Calculated properties

triclinic Ba4BO7 (P1), middle pair / HSE06 / computed widest gap near the Fermi level 3.094 eV / computed gap between filled and empty levels 0.654 eV
orthorhombic ordered Sc4Se2.5S0.5 (Immm) / r2SCAN / mean distance from Se to its 6 nearest neighbours 2.682 Å
tetragonal Ni2AgAl3 intermetallic (P4/mmm), (110)-oriented surface, 10.2 Å film / HSE06 / work function 4.72 eV
monoclinic Na2Te3Mo3O16 (C2), neutral V_O (site 6 of 8), 24-atom cell, from the pure elements / PBEsol (remark: doubtful: the run may have ended in a false, metastable or unconverged electronic or spin state) / formation energy 3.17 eV
tetragonal PdZnF4 (palladium zinc fluoride) (I-4), Br_F, 1 in 16 / HSE06 / substitution energy 1.86 eV
La3N2S (P-3m1), neutral C interstitial, 24-atom cell / AM05 / density of states within about 0.4 eV of the Fermi level 0.229 states/eV per atom
monoclinic Sc4SbTeSeS (P2/m) / BLYP / density of states within about 0.4 eV of the Fermi level 0.546 states/eV per atom
tetragonal Ni3CuAl2 intermetallic (P4/mmm), (110)-oriented surface, 4.1 Å film / HSE06 / density of states within about 0.2 eV of the Fermi level 0.378 states/eV per atom